Simulation summary

r2SCAN+rVV10 predicts that a substrate-free HfO2 film 6 cation layers thick, cut parallel to the (101) plane of the tetragonal P42/nmc crystal (indexed on a 3.6 × 3.6 × 5.2 Å cell, 1×2 cell, bare, doped with 1 Si for Hf per 89 Å² cell, dopants in the middle layers) (remark: not checked against measurements) has an E_sol (α-cristobalite in, m-HfO2 out) of 0.774 eV per Si and a magnitude of the dopant-induced change in the vacuum potential step across the slab of 0.00 eV.